First-principles data

formula & symmetry & theory & a [Å] & cell parameter along the c axis [Å] & crystallographic density D$_x$ [g cm⁻³] & average distance from each atom to its closest neighbor [Å] & average distance d$_{avg}$ from Pb to the 4 nearest atoms [Å] \\
\hline
ordered PbZr$_{0.5}$Ti$_{0.5}$O$_3$ & P4mm & DFT-PBE & 5.666 & 4.442 & 7.562 & 2.044 & 2.531 \\